Calculated properties

We ran v2-sregTM on the neutral ruthenium self-interstitial (Ru_i) in Al6 Ru5 in C2/m, monoclinic (33-atom supercell) and found that its density of states within about 0.4 eV of the Fermi level is 0.723 states/eV per atom. We ran GGA-PBEsol on a neutral Sn-on-Se antisite in Sc4SnC2Se in P-6m2 (32-atom cell, from the pure elements) and found that its formation energy is 3.51 eV. When the (11-20) C2 Nb3 P2 Ti1 surface in P3m1, trigonal (film 4.9 angstroms in thickness) is calculated with MACE-MPA-0 (machine-learned potential), the surface energy is 2.20 J/m². When a (001) film of TiCoGa2 (about 9 Å thick (on the ordered crystal's own axes), with Al for the outermost Ga) is calculated with DFT-LDA, the density of states within about 0.2 eV of the Fermi level is 0.475 states/eV per atom. We ran r²SCAN on Co2 Ni1 Pt12 in I4/m, tetragonal and found that its formation energy is -0.08 eV per atom. We ran GGA-PBEsol on Ag1 Ca2 Mg3 in P63/mmc, hexagonal and found that its density of states within about 0.4 eV of the Fermi level is 0.625 states/eV per atom. When a neutral Pt-on-Si antisite (5-fold site) in Ca2Pt4GaSi3 in P-4m2 (40-atom cell, from the pure elements) is calculated with PET-OMAD-S (machine-learned potential), the formation energy is 1.52 eV. When the neutral gallium vacancy (VGa) (site 1 of 2) in Al1 Cr1 Ga2 O6 in R3, rhombohedral (40-atom supercell) is calculated with r²SCAN+rVV10, the net spin moment of the cell is 9 μB and the largest spin moment on one atom is 2.553 μB. We ran HISS on a sheet of InGaSeTe in P3m1 (1 layer) (remark: doubtful) and found that its ionization potential is 5.98 eV. We ran r²SCAN on a gallium-for-mercury substitution (GaHg) in Ba2 Hg1 in I4/mmm, tetragonal (1-in-9 replacement) and found that its lattice constant a is 4.212 Å, its lattice constant c is 15.42 Å, its mean distance from the doped site to its 8 nearest neighbours is 3.511 Å and its change in volume per atom is -0.439 %. We ran OFR2 on Ag2 F5 H2 in Immm, orthorhombic and found that its density of states within about 0.2 eV of the Fermi level is 0.550 states/eV per atom. When the (11-20) Al1 Co1 Rh2 surface in P3m1, trigonal (film 5.4 angstroms in thickness) is calculated with PBEsol+DMFT, the calculated band gap is 0.00 eV. When a neutral molybdenum-on-selenium antisite defect (MoSe) (site 2 of 3) in Mo1 S1 Se3 W1 in Pmm2, orthorhombic (48-atom supercell) is calculated with r²SCAN+rVV10, the net spin moment of the cell is 2 μB and the largest spin moment on one atom is 1.815 μB. When As substituting for S (site 1 of 3) in WSn3S5Se3 in Cm (1 in 10) is calculated with r²SCAN+SOC, the density of states within about 0.4 eV of the Fermi level is 0.270 states/eV per atom. We ran r²SCAN on the (10-10) Ir1 La1 Sn1 surface in P-62m, hexagonal (film 6.4 angstroms in thickness) and found that its calculated band gap is 0.00 eV. We ran DFT-LDA on the neutral boron vacancy (VB) in B6 Nb1 Ta2 in P-31m, trigonal (27-atom supercell) and found that its density of states within about 0.4 eV of the Fermi level is 0.270 states/eV per atom.